Computed values

| compound | symmetry | functional | remark | calculated energy gap [eV] |
|---|---|---|---|---|
| Dy2Se3 | Pnma | DFT-HSE06 | 4f levels left out | 0.99 |
| Eu2ZnSi2O7 | #113 | DFT-HSE06 | - | 2.08 |
| LiCe2ScS5 | Cmc21 | DFT-HSE06 | - | 1.58 |
| KHg2RhF8 | #10 | DFT-HSE06 | - | 2.58 |